Calculated properties

| Compound | Symmetry | System | Method | H − H(P42/mnm) [meV per atom] |
|---|---|---|---|---|
| CSe2 | #60 | at 2 GPa | DFT (LDA) | -21.71 |
| CS2 | #60 | at 1.5 GPa | r2SCAN+D3(BJ) | -10.26 |